optB88-vdW//rev-vdW-DF2 run on CH3CHI adsorbed on Ru(0001) precovered with 1.3 hfac per nm², 1.59 nm² cell, hfac: hexafluoroacetylacetonate (remark: the same calculation in rev-vdW-DF2 missed its lab check on clean surfaces) finished: formation energy referenced to gas-phase CH4, HI and H2 = -0.11 eV